Simulation summary

Calculations on monoclinic Ta2Ti2C3 (C2/m, #12) with r2SCAN+SOC yield a DOS near EF (about ±0.2 eV) of 0.298 states/eV per atom.
With r2SCAN, we obtain for monoclinic NbCs2Br2I4 (C2/m, #12) a DOS near EF (about ±0.2 eV) of 1.048 states/eV per atom.
With BLYP, we obtain for rhombohedral Zn2Co3Nb2 (R-3m, #166) a DOS near EF (about ±0.2 eV) of 0.487 states/eV per atom, a spin polarization ratio near the Fermi energy of 16.70 % and a maximum local spin moment of 0.865 Bohr magnetons.
Calculations on orthorhombic Sn2GaAu2 (Cmc2_1, #36) with PBEsol yield a DOS near EF (about ±0.2 eV) of 0.251 states/eV per atom, an isotropic shear modulus μ (Hill approximation) of 18.84 GPa, a Hill-averaged Young's modulus of 51.93 GPa, a νH of 0.379, a polycrystalline longitudinal elastic wave velocity vl of 3.128 km/s and a vt (polycrystal) of 1.383 km/s.
Calculations on monoclinic ZnRuO4 (001) (P2/c, #13) (10.0 Å film) with LDA yield a DOS near EF (about ±0.2 eV) of 0.584 states/eV per atom.
Calculations on orthorhombic Cu3Ni (001) (Pmmn, #59) (17.2 Å film) with r2SCAN+rVV10 yield a DOS near EF (about ±0.2 eV) of 0.425 states/eV per atom.
Calculations on tetragonal MoVN (100) (P4/nmm, #129) (7.2 Å film) with vdW-DF2 yield a DOS near EF (about ±0.2 eV) of 0.791 states/eV per atom, a spin polarization ratio near the Fermi energy of 1.91 % and a maximum local spin moment of 0.689 Bohr magnetons.
Calculations on the (100) surface of NiAsS (Pca21) (11.2 Å film) with r2SCAN yield a DOS near EF (about ±0.2 eV) of 0.454 states/eV per atom.
With PBEsol, we obtain for a film, in (101) orientation, of Ga2Ni2Sr (about 12 Å thick (on the ordered crystal's own axes), with Al for the outermost Ga) a DOS near EF (about ±0.2 eV) of 0.556 states/eV per atom.
With r2SCAN, we obtain for tetragonal Mo5Ta4Ti (110) (P4/mmm, #123) (6.8 Å film) (remark: doubtful) a DOS near EF (about ±0.2 eV) of 0.929 states/eV per atom.
Calculations on orthorhombic AlCu5Ni6 (001) (Immm, #71) (16.0 Å film) with r2SCAN yield a DOS near EF (about ±0.2 eV) of 0.848 states/eV per atom.
With r2SCAN, we obtain for orthorhombic NiSc3C4 (100) (Immm, #71) (5.1 Å film) a DOS near EF (about ±0.2 eV) of 0.609 states/eV per atom.
With PBEsol, we obtain for tetragonal CuTbSb2 (P4/nmm, #129) (remark: doubtful) a DOS near EF (about ±0.2 eV) of 1.891 states/eV per atom.
With LDA, we obtain for rhombohedral CaSbF6 (10-10) (R-3, #148) (8.7 Å film) (remark: doubtful: the cells may differ in a second way, such as a distortion that only some of them made, so their differences needn't come from the stated change) a DOS near EF (about ±0.2 eV) of 0.138 states/eV per atom.
With MS-PBEl, we obtain for tetragonal IrRu (110) (I4_1/amd, #141) (6.7 Å film) a DOS near EF (about ±0.2 eV) of 1.326 states/eV per atom.
With PBEsol, we obtain for orthorhombic NiTiP (001) (Pnma, #62) (3.4 Å film) a DOS near EF (about ±0.2 eV) of 1.318 states/eV per atom.
With PBEsol, we obtain for tetragonal Sn2BaGe2 (100) (I4/mmm, #139) (4.9 Å film) a DOS near EF (about ±0.2 eV) of 0.518 states/eV per atom.
Calculations on tetragonal W4Ta5 (110) (I4/mmm, #139) (6.8 Å film) with PBEsol (remark: doubtful: the average over energy may be far from the value at the Fermi level itself, and can even change the other way) yield a DOS near EF (about ±0.2 eV) of 0.854 states/eV per atom.
Calculations on tetragonal In4Rh5Zr (110) (P4/mmm, #123) (4.6 Å film) with HSE06 yield a DOS near EF (about ±0.2 eV) of 0.430 states/eV per atom.
With PBEsol, we obtain for trigonal Sn4Ni3Pt2 (11-20) (P3m1, #156) (4.2 Å film) a DOS near EF (about ±0.2 eV) of 0.700 states/eV per atom.
With vdW-DF3-opt2, we obtain for orthorhombic Sc3Se (001) (Cmcm, #63) (12.7 Å film) a DOS near EF (about ±0.2 eV) of 1.251 states/eV per atom.
Calculations on a film, in (010) orientation, of Pd5Fe (about 11 Å thick, with Pt for the outermost Pd) with HSE06 (remark: doubtful) yield a DOS near EF (about ±0.2 eV) of 0.406 states/eV per atom.
With PBEsol, we obtain for tetragonal Al3FeMn2 (101) (P4/mmm, #123) (10.8 Å film) a DOS near EF (about ±0.2 eV) of 0.842 states/eV per atom, a spin polarization ratio near the Fermi energy of -46.51 % and a maximum local spin moment of 3.435 Bohr magnetons.
With r2SCAN+D3(BJ), we obtain for the (100) surface of Pt4Si (P4/nmm) (5.9 Å film) (remark: doubtful) a DOS near EF (about ±0.2 eV) of 0.851 states/eV per atom.